DFT results

According to PET-OMat-S (machine-learned potential), Ag4Al3GaTe8 (space group Cm, no. 8) has a ΔH_f of -0.28 eV atom⁻¹. At the evGW0@PBEsol level, ScIn4GaN6 (space group P3) shows a calculated largest energy gap near the Fermi level of 1.249 eV and a calculated energy of the lowest unoccupied state relative to the highest occupied state of 1.249 eV.